Simulation summary

RhSc₂AlS₆ (R-3)
functional: PET-OMat-S (machine-learned potential)
θD from elastic constants: 369.5 K

Zr₃TiN₄O₂ (Cm)
functional: MACE-MPA-0 (machine-learned potential)
θD from elastic constants: 529.1 K

MoNi₂Al (P4/mmm)
functional: DFT-PBEsol
θD from elastic constants: 501.8 K

La₄SnS₃ (I4/mmm)
functional: DFT-PBEsol
θD from elastic constants: 283.5 K

TiAg₂ (P6/mmm)
functional: EAM (force field)
θD from elastic constants: 251.9 K

PdPtGeSi (Pmc2₁)
functional: DFT-PBEsol
θD from elastic constants: 331.3 K

BaMg5P4 (P-3m1)
functional: DFT-PBEsol
θD from elastic constants: 392.2 K

CsRb₂TlCl₄ (I4/mmm)
functional: DFT-PBEsol
θD from elastic constants: 144.6 K